[r²SCAN, from the optical spectrum] TaMoS4 (Pmma): free-carrier plasma energy = 2.01 eV
[r²SCAN, from the optical spectrum] Hf2N2S3Sc2 (R-3m), wavelength: 633, thickness: 10: free-carrier plasma energy = 1.83 eV